DFT results

| Crystal | Case | Functional | Remark | Result |
|---|---|---|---|---|
| non-crystalline HfO2 with 6.7 surface OH groups per square nanometer | reaction PhSH → SPh* + H* (by S-H scission; PhSH = benzenethiol), lateral cell area: 1.19 nm² | r2SCAN+rVV10 | one patch of a glass that a learned potential made | d_H-O (new bond, product state) 1.07 Å; d_S-Hf (new bond, product state) 2.71 Å |
| non-crystalline SiO2 with 4.1 surface OH groups per square nanometer | reaction C5H13O2Si* + H2 → C5H14O2Si + H* at a full inhibitor layer of trimethoxy(propyl)silane (bound by Si(nPr)(OMe)3 + H* → SiC5H13O2* + CH4O; 2.8 per nm²), lateral cell area: 1.45 nm² | r2SCAN+rVV10 | one patch of a glass that a learned potential made; the slab has a lower form | d_H-O (new bond, product state) 0.96 Å |
| model of the native oxide film on cobalt, wurtzite CoO(0001) with bridging OH at a surface density of 5.7 nm⁻² | reaction aniline → NHPh* + H* (by N-H scission), lateral cell area: 1.40 nm² | r2SCAN+rVV10 | - | d_H-O (new bond, product state) 1.02 Å; d_N-Co (new bond, product state) 2.00 Å |
| hydroxylated wurtzite ZnO(0001), with 5.6 bridging OH per nm² | reaction aniline → NHPh* + H* (by N-H scission), 1.08 nm² cell | r2SCAN+rVV10 | the polar slab has an unscreened field | d_H-O (new bond, product state) 1.04 Å; d_N-Zn (new bond, product state) 2.05 Å |
| non-crystalline Al2O3 with 7.2 surface OH groups per square nanometer | reaction pyrrole → NC4H4* + H* (by N-H scission), lateral cell area: 1.11 nm² | r2SCAN+rVV10 | one patch of a glass that a learned potential made; the slab has a lower form | d_H-O (new bond, product state) 0.99 Å; d_N-Al (new bond, product state) 2.17 Å |
| hydroxylated m-ZrO2(-111) slab carrying 4.5 bridging OH per nm² | reaction C3H9Si* + H2O → C3H10OSi + H* at a full inhibitor layer of (dimethylamino)trimethylsilane (bound by SiMe3(NMe2) + H* → SiC3H9* + C2H7N; 3.0 per nm²), lateral cell area: 1.33 nm² | r2SCAN+rVV10 | - | d_H-O (new bond, product state) 0.96 Å |
| bare a-InGaZnO4 | reaction H2O → OH* + H* (dissociative adsorption), periodic cell with a 1.16 nm² cross section | r2SCAN+rVV10 | one patch of a glass that a learned potential made | length of the new hydrogen–oxygen bond in the reaction product 0.98 Å; length of the new oxygen–zinc bond in the reaction product 1.98 Å |
| TiN(111), with a full layer of O in the places of the next N, and H on one O in three, carrying the product of O-H* + RuCp2 → O-Ru(C5H5)* + CpH | reaction Ru(C5H5)* + H2 → RuH(C5H5)* + H* (with that H on an atom that held the fragment), lateral cell area: 0.93 nm² | r2SCAN+rVV10 | - | d_H-O (new bond, product state) 1.05 Å; d_Ru-H (new bond, product state) 1.65 Å |
| Cu2O(100) with 5.6 bridging OH per nm² (a model of copper's native oxide), carrying the product of O-H* + RuO4 → O-RuO3(OH)* | reaction RuO3(OH)* + H2 → RuHO2(OH)2*, lateral cell area: 1.43 nm² | r2SCAN+rVV10 | its electronic state is in doubt; the precursor's own reaction is doubtful | d_H-O (new bond, product state) 0.96 Å; d_Ru-H (new bond, product state) 1.60 Å |
| amorphous TiO2 with 4.1 OH per nm² | reaction C5H13O2Si* + H2O → C5H14O3Si + H* at a full inhibitor layer of trimethoxy(propyl)silane (bound by Si(nPr)(OMe)3 + H* → SiC5H13O2* + CH4O; 2.0 per nm²), 1.46 nm² cell | r2SCAN+rVV10 | one patch of a glass that a learned potential made; the reference surface relaxed to a lower form | length of the new H-O bond in the product (shorter of two) 0.97 Å; length of the new H-O bond in the product (longer of two) 0.98 Å |
| (0001)-oriented β-Si3N4 surface exposing 6.0 Si-H sites/nm² and 6.0 NH sites/nm² | reaction N-H* + RuO4 → N-RuO3(OH)*, lateral cell area: 1.50 nm² | r2SCAN+rVV10 | - | d_H-O (new bond, product state) 0.97 Å; d_Ru-N (new bond, product state) 2.08 Å |
| amorphous WO3, OH coverage 4.1 nm⁻² (native WOx model) | reaction O-H* + MoO2(acac)2 → O-MoO(OH)(acac)2* (MoO2(acac)2 = bis(acetylacetonato)dioxomolybdenum), lateral cell area: 1.46 nm² | r2SCAN+rVV10 | one patch of a glass that a learned potential made | d_H-O (new bond, product state) 0.99 Å; d_Mo-O (new bond, product state) 2.19 Å |
| (0001) facet of hexagonal La2O3 bearing 10.0 hydroxyl (OH) groups per square nanometer | reaction BuSH → SBu* + H* (by S-H scission; BuSH = butanethiol), lateral cell area: 1.20 nm² | r2SCAN+rVV10 | the slab has a lower form; the surface has many forms, and lower ones may exist | d_H-O (new bond, product state) 0.99 Å; d_S-La (new bond, product state) 3.19 Å |
| amorphous Ta2O5 with 4.7 OH per nm² | reaction AcOH → OAc* + H* (by O-H scission; AcOH = acetic acid), 1.27 nm² cell | r2SCAN+rVV10 | one patch of a glass that a learned potential made; the slab has a lower form | d_H-O (new bond, product state) 1.02 Å; d_O-Ta (new bond, product state) 2.01 Å |